With r²SCAN, we obtain for Fe₃Ni₂ in P4/mmm a largest atom-resolved magnetic moment of 2.94 μB, a magnetic polarization J of 2.01 T, an abs(P(E_F)) of 59 % and an energy by which FM order is favored over the best competing order of 23.9 meV per magnetic atom. Experimentally, Fe0.6Ni0.4 (alloy, Fm-3m) has an ordered moment of 2.44 μB (polycrystal, for Fe, 298 K, disordered, neutron scattering). Experimentally, Fe0.6Ni0.4 (alloy, L1_0, P4/mmm) has a saturation magnetisation of 1.847 T (film).
Calculations on MgCdGe₂As₄ in I4̄ with r2SCAN+rVV10 yield a bulk modulus of 63 GPa.
With r²SCAN, we obtain for GaHf3N2 in P63/mmc a bulk modulus of 198 GPa.
Calculations on the (012) facet of Hf₂Co₇ in Fmmm with r²SCAN yield a workfunction of 4.22 eV.
With r2SCAN+rVV10, we obtain for KHS₃ in P2₁ an atomic volume of 22.1 Å^3/atom.
With r²SCAN, we obtain for the (10-11) surface of AlB2-type MnB2 in P6/mmm a surface energy per unit area of 1.74 J/m².
Calculations on the (102̄) facet of Li₂SO₄·H₂O in P2₁ with r²SCAN yield a surface energy per unit area of 0.36 J/m².
Calculations on Nd₂MnGa₆ in Fm3̄m with r²SCAN yield a formation enthalpy of -0.62 eV per atom.
Calculations on the (201) facet of Ti₂TaGe₂ in P4/mbm with r²SCAN yield a surface energy per unit area of 2.02 J/m².
Calculations on orthorhombic MnFeP in Pnma with r²SCAN yield an atomic volume of 11.6 Å^3/atom.
With HSE, we obtain for Ca6N3I2F in P-3m1 a calculated band-gap energy of 2.96 eV.
With r²SCAN, we obtain for Zr₆FeSb₂ in P6̄2m a largest atom-resolved magnetic moment of 2.03 μB, a magnetic polarization J of 0.00 T, an abs(P(E_F)) of 0.00 % and an energy by which FM order is favored over the best competing order of -5 meV per magnetic atom.
Calculations on SmAgF₄ in P6̄ with r²SCAN yield an energy cost of F₂ loss of 4.22 eV per molecule and a mass loss as F₂ in the first decomposition step of 1.7 %.
Calculations on the (110) facet of Sr₂Zn₃Sn₆ in Cmcm with r²SCAN yield a surface energy per unit area of 0.71 J/m².
With r²SCAN, we obtain for LuThSe₂ in R3̄m an atomic volume of 24.2 Å^3/atom.
Calculations on Sr₆Ni in Cmcm with r²SCAN yield a formation enthalpy of 0.00 eV per atom.
Calculations on pyrochlore Sc₂Ge₂O₇ with G0W0 with spin-orbit coupling yield a calculated band-gap energy of 6.43 eV.
Calculations on the (102) surface of TaCu3 in P4/mmm with r²SCAN yield a surface energy per unit area of 1.97 J/m².
Calculations on SrZnAsF in P4/nmm with HSE yield a calculated minimum direct band gap of 1.51 eV and a calculated band gap including spin-orbit coupling of 1.40 eV.
Calculations on Zr5Ru19P12 in P-62m with GGA-PBEsol yield a crystal density of 9.04 g/cm^3, a formation energy with respect to competing phases of -8 meV/atom and a Fermi-level density of states of 0.50 per eV per atom.
With rev-vdW-DF2, we obtain for PdThSe₂ in P3m1 an atomic volume of 25.6 Å^3/atom.
Calculations on BaAu₅ in P6/mmm with r²SCAN yield a shear modulus of 18 GPa and a Young's modulus of 52 GPa.
With the RPA on the bulk modulus (on r2SCAN's orbitals), we obtain for Ti₃Ta₂C₄ in P3̄m1 a B_0 (RPA) of 259 GPa.
Calculations on Cr₂F₅ in C2/c (double counting: fixed, bands: r2scan, kelvin: 600) with r2SCAN+DMFT at 600 K with a fixed double counting yield a magnetic-ion share of the DMFT DOS at the gap edge where that share is smaller (0 if gapless or if a wide band sets the gap) of 1 %.